Within r2SCAN + one-dimensional multiphonon theory with HSE06 coupling, a W substitutional on Hf (WHf) in HZO in No. 7 (net magnetization 0 μB (q = +2), 1 μB (q = +1)) (remark: from an extrapolated curve; other routes probably dominate; such values missed their lab check badly, and real capture can be far faster) is found to have an electron trapping cross-section at 300 K, direct multiphonon mechanism, trap charge +2 before capture of 9.8e-19 cm². Within r²SCAN, Al on Si's site in beta-Si3N4 in P63/m (charge -1) is found to have a net Bader charge of one nitrogen atom located 3.4 Å from the centre of the defect of -2.31 e. an isolated pair of neutral Fe and Sr atoms (lowest electronic state found, relative to the separate atoms) was studied in scalar-relativistic Hartree-Fock (remark: not checked against measurements), where its E$_{int}$ at R = 1.2 Å equals 49.47 eV, its E$_{int}$ at R = 1.3 Å equals 33.83 eV, its E$_{int}$ at R = 1.4 Å equals 23.99 eV, its E$_{int}$ at R = 1.5 Å equals 17.71 eV, its E$_{int}$ at R = 1.6 Å equals 13.29 eV and its E$_{int}$ at R = 1.8 Å equals 7.938 eV. Within r²SCAN, migration of the $\mathrm{S_{O}}$–$\mathrm{V_{O}}$ pair in monoclinic zirconia (path: the lowest for long-range travel within one plane, charge +2) (remark: a rival form or path lies close; not checked against measurements) is found to have an energy barrier to migration with the cell volume changed hydrostatically by -1.5% of 2.393 eV, an energy barrier to migration with the cell volume changed hydrostatically by +1.5% of 2.288 eV, an E$_m$ at -2% biaxial (001) in-plane strain of 2.303 eV, an E$_m$ at +2% biaxial (001) in-plane strain of 2.336 eV, a diffusion barrier under uniaxial [100] loading, strain -1% of 2.307 eV and a diffusion barrier under uniaxial [100] loading, strain +1% of 2.395 eV. The reaction SiH4(g) + H* → SiH3* + H2(g) (exchange with a surface group; the molecule's Si atom gives one of its own H atoms to the leaving group, and takes the surface's) at a surface Si atom on Si(001)-(2×1):H with a single P atom directly beneath the reaction site (surface supercell of 2.36 nm²) was studied in HSE06-D3(BJ)//r2SCAN+rVV10 (remark: not checked against measurements; its electronic state is in doubt), where its E$_a$ from the adsorbed state equals 2.50 eV, its E$_{TS}$ relative to separated reactants equals 2.20 eV, its reverse barrier from the adsorbed products equals 2.50 eV and its E$_a$,overall incl. desorption (largest energy increase from any state to a later one) equals 2.50 eV. The F-H pair ($\mathrm{F_{i}}$–$\mathrm{H_{i}}$) in alpha-quartz silica in No. 154 (charge -1, spin 1/2, about C1 symmetry, nucleus: O with 2 Si at 1.57 to 1.68 Å, 2.43 Å from the atom with the most spin) was studied in HSE06 (remark: this charge is never the stable one), where its integrated p spin density inside the atomic PAW sphere equals 0.037 electrons. AuMe3(PMe3) adsorbed on hydroxylated α-Al2O3(0001), with 15.3 bridging OH per nm² (adsorbed as the whole molecule, 0.73 per square nanometre) was studied in r2SCAN+rVV10, where its Bader charge on the adsorbate (net, positive for electron loss) equals 0.02 e and its change in vacuum level on adsorption equals -0.10 eV. an isolated pair of neutral Ca and Ta atoms (lowest electronic state found, classical scattering by the repulsive part of the potential, by centre-of-mass energy) was studied in scalar-relativistic PBE0 (remark: not checked against measurements), where its cross section for momentum transfer at an energy of 100 eV equals 4.24 Å², its cross section for momentum transfer at an energy of 300 eV equals 2.63 Å², its cross section for momentum transfer at an energy of 1000 eV equals 1.44 Å² and its cross section for momentum transfer at an energy of 3000 eV equals 0.754 Å². An O atom (bonded to 3 In; 2.76 Å from the defect) at an O vacancy holding two H (charge +2; as one H on metal and a hydroxyl; the missing O was bonded to 4 In; nearest metals In at 2.1 Å, In at 2.2 Å, In at 2.3 Å, In at 2.7 Å and In at 3.6 Å) in amorphous indium gallium zinc oxide with an atomic ratio of In:Ga:Zn = 4:1:1 was studied in r²SCAN (remark: such values missed their lab check; a learned potential made the glass; includes a lasting rearrangement of the glass), where its ¹⁷O quadrupole coupling C_Q (eQV_zz/h) equals 4.55 MHz and its electric field gradient asymmetry parameter equals 0.27. Within HSE06 at r2SCAN's lattice, the N-W pair (NO–WIn) in IGZO in No. 10 (Ga and Zn ordered in rows, charge +2, Cs symmetry, local vibrational mode: the only one, mainly a stretch of W-N) (remark: its lab check passed, but had no case like this) is found to have a harmonic vibrational frequency of 959 1/cm. Within scalar-relativistic ωB97M-V, the isolated neutral O–O diatomic system (lowest-lying state found, measured from the free-atom dissociation limit) (remark: not checked against measurements) is found to have an E$_{int}$ at R = 0.3 Å of 687.3 eV, an E$_{int}$ at R = 0.35 Å of 479.9 eV, an E$_{int}$ at R = 0.4 Å of 335.1 eV, an E$_{int}$ at R = 0.45 Å of 233.8 eV, an E$_{int}$ at R = 0.5 Å of 163.4 eV and an E$_{int}$ at R = 0.6 Å of 79.52 eV. the reaction RuOF$_2$(g) → RuOF(g) + F(g) was studied in B2GP-PLYP-D3(BJ)//ωB97X-D3(BJ) (remark: not checked against measurements; a ground state's spin is unsure; spin-contaminated), where its bond strength (BDE, 0 K) equals 4.28 eV. Within r2SCAN+rVV10//rev-vdW-DF2, Al(N(CH3)2)2 adsorbed on Al/Ir-terminated IrAl(110) (remark: the same calculation in rev-vdW-DF2 missed its lab check) is found to have a formation energy taking Al(s), CH$_4$(g), NH$_3$(g) and H$_2$(g) as the reference states of 0.76 eV. Within r2SCAN+rVV10, the band of the N-H stretch of weakly hydrogen-bonded NH bonded to three Al (6 modes per cell) on AlN(10-10), with one F on each top Al and one H on each top N (simulation cell of 0.9 nm²) is found to have an ω$_{harm}$ (intensity-weighted mean) of 3361 1/cm and a harmonic band position after H → D exchange of 2454 1/cm. Within r2SCAN+rVV10, Rh(111) with Au in a quarter of its top layer (remark: the slab's magnetism may be an artefact; the added element's arrangement is assumed) is found to have an electron work function of 5.29 eV. Within r2SCAN+rVV10, polar α-In$_2$Se$_3$-type monolayer In$_2$S$_3$ covered with a monolayer of HfSe$_2$ (1×1 HfSe$_2$ on the tetrahedral side of a 1×1 polar layer strained to match, P toward HfSe$_2$) (remark: not checked against measurements) is found to have a valence band discontinuity (E$_v$ of HfSe$_2$ minus E$_v$ of the polar layer) of -0.385 eV, a valence band maximum of HfSe$_2$ relative to the vacuum level below the polar layer of -7.592 eV, a conduction band edge difference (HfSe$_2$ minus polar layer) of -1.082 eV and a conduction band edge E$_c$ of HfSe$_2$ with respect to the vacuum level beneath the polar layer of -6.664 eV. the gas-phase reaction Mo(cyclo[CH2CHCHCHCHCHCH])(CO)2 + C6H5OH → MoH(cyclo[CH2CHCHCHCHCHCH])(OC6H5)(CO)2 (second reactant: a molecular model of a phenolic hydroxyl; surface modeled: an oxidised carbon mask, or a resist) was studied in transition-state theory with Eckart tunneling on r2SCAN-D4//ωB97X-D3(BJ) (remark: not checked against measurements), where its log10(k$_∞$/cm³ molecule⁻¹ s⁻¹) at 100 °C equals -13.5, its log10(k$_∞$/cm³ molecule⁻¹ s⁻¹) at 200 °C equals -14.0, its log10(k$_∞$/cm³ molecule⁻¹ s⁻¹) at 300 °C equals -14.4 and its log10(k$_∞$/cm³ molecule⁻¹ s⁻¹) at 400 °C equals -14.6. Within PBEsol, randomly placed interstitial N atoms in Al in Fm-3m (12.0 per 100 lattice sites) is found to have a shortest N–N distance of 2.87 angstrom, a shortest N–Al distance of 1.83 angstrom and a shortest Al–Al distance of 2.61 angstrom. Within r2SCAN+rVV10 on r2SCAN geometries, an Ru atom inserted into amorphous Zn$_2$SiO$_4$ (charge: +2, configurational average over supercells) (remark: not checked against measurements; a learned potential made the glass; a lower path may be missing) is found to have a barrier for 10 Å migration out of its deepest site of 3.18 eV. Within ωB97X-D3(BJ), the reactant complex of the gas-phase reaction Ru(tmm)(CO)2 + Si(NH2)(OSiH3)3 → RuH(NHSi(OSiH3)3)(tmm)(CO)2 (singlet; second reactant: a molecular model of an amino group on oxide; surface modeled: silicon oxynitride; tmm: trimethylenemethane) is found to have a S − S(separated reactants) at 298 K and 1 bar of -220.0 J/(mol K) and a q$_{Hirshfeld}$ (first reactant fragment) of -0.12 e. Within r2SCAN-D4//ωB97X-D3(BJ), the gas-phase dissociative electron attachment e⁻ + PtI → Pt⁻ + I (remark: not checked against measurements; includes a large, rough spin-orbit shift) is found to have a 0 K thermochemical threshold energy of 0.52 eV. gaseous IrO2I2 (name: diiododioxoiridium) was studied in CCSD(T)//ωB97X-D3(BJ) (remark: not checked against measurements; probably a little low, as the bonds to iodine come out too short), where its VEA equals 2.82 eV. the breakup of surface-bound CHCHCHC into surface-bound CCHCHC and H fragments on (021)-oriented, Si-terminated C49 TiSi$_2$ (crystal axes chosen so that a < c < b) was studied in rev-vdW-DF2 (remark: not checked against measurements), where its reaction energy E$_{rxn}$, non-interacting separate adsorbates equals 0.05 eV. Within PBEsol ΔSCF on r2SCAN+rVV10 geometries, an In atom (bonded to 3 C, and to O of the surface) of intact adsorbed InMe3 on hydroxylated ($\bar{1}$11) surface of monoclinic HfO$_2$ with 2.3 terminal and 2.3 bridging OH groups per nm² (surface concentration Γ = 0.76 nm⁻²) (remark: not checked against measurements) is found to have a BE(In 3d5/2) − BE(In 3d5/2, In bonded to 3 C in gaseous InMe3) of -1.17 eV. HCl(ads) on Cl-precovered Ir(111) with an Cl areal density of 7.8 × 10^14 cm⁻² (A = 1.03 nm²) was studied in optB88-vdW//rev-vdW-DF2 (remark: the same calculation in rev-vdW-DF2 missed its lab check on clean surfaces; the search may have missed a lower arrangement of the layer; it binds differently on the clean surface), where its coverage-induced change in adsorption energy from the clean surface (positive if weaker) equals 0.02 eV. Within r²SCAN, an O atom (bonded to 3 Ga; 2.96 Å from the defect) at an O vacancy holding two H (charge +2; as one H on metal and a hydroxyl; the missing O was bonded to 3 Ga; nearest metals Ga at 1.8 Å, Ga at 1.9 Å, Ga at 2.2 Å, Ga at 3.4 Å and Ga at 3.7 Å) in amorphous Ga-Zn mixed oxide with a molar Ga-to-Zn ratio of 5:1 (remark: not checked against measurements; a learned potential made the glass; without the cell's charged background, about 0.2 eV higher per unit of positive charge; with the core hole its sign may differ) is found to have an initial-state O 1s core-level shift (CLS) from the mean O binding energy in the defect-free film of -0.13 eV and an initial-state contribution to the O 1s binding energy shift, referenced to the same atom with no defect present of 0.17 eV. Within r²SCAN, an O atom (bonded to 2 In and 2 Ga; 3.86 Å from the defect) at an O vacancy holding two H (charge 0; as two H on metals; the missing O was bonded to 3 In; nearest metals In at 1.9 Å, In at 2.1 Å, In at 2.1 Å, In at 3.7 Å and In at 3.7 Å) in amorphous In-Ga oxide (In:Ga = 3:1) (remark: such values missed their lab check; a learned potential made the glass; the sign means little, as η is near 1) is found to have a ¹⁷O quadrupole coupling C_Q (eQV_zz/h) of -2.89 MHz and an electric field gradient asymmetry parameter of 0.94. wurtzite Al$_{0.75}$Sc$_{0.25}$N:Ti with 12.5% cation-site substitution and 4.17% of cation sites vacant for charge compensation (cell and ions relaxed to zero stress, single Al$_{28}$Sc$_{12}$Ti$_6$N$_{48}$ SQS cell) was studied in r2SCAN+rVV10, where its effective CN of N equals 3.7 and its mean bond length around N equals 1.938 angstrom. an isolated pair of neutral Si and Kr atoms (lowest electronic state found, relative to the separate atoms) was studied in scalar-relativistic r2SCAN (remark: not checked against measurements), where its E$_{int}$ at R = 0.2 Å equals 9514.1 eV, its E$_{int}$ at R = 0.25 Å equals 5912.1 eV, its E$_{int}$ at R = 0.3 Å equals 3843.4 eV, its E$_{int}$ at R = 0.35 Å equals 2622.6 eV, its E$_{int}$ at R = 0.4 Å equals 1872.7 eV and its E$_{int}$ at R = 0.45 Å equals 1387.4 eV. Within rev-vdW-DF2, CH$_3$F adsorbed on CsCl-type RuSi(110) with Ru/Si termination is found to have a C–H bond length in the adsorbate of 1.10 angstrom and a C–F bond length in the adsorbate of 1.41 angstrom. Cl atom elimination from SnCl(OH)$_2$ upon gas-phase electron capture to leave the Sn(OH)$_2$⁻ anion was studied in CCSD(T)//ωB97X-D3(BJ) (remark: not checked against measurements), where its 0 K thermochemical threshold energy equals 1.21 eV. A Ta substitutional on Ga (TaGa) in wurtzite gallium nitride was studied in r²SCAN, where its nearest-neighbour Ta–N distance, charge state +2 equals 1.96 angstrom, its distance of the Ta atom from the lattice site, charge +2 equals 0.04 angstrom, its nearest-neighbour Ta–N distance, charge state +1 equals 1.96 angstrom and its distance of the Ta atom from the lattice site, charge +1 equals 0.10 angstrom.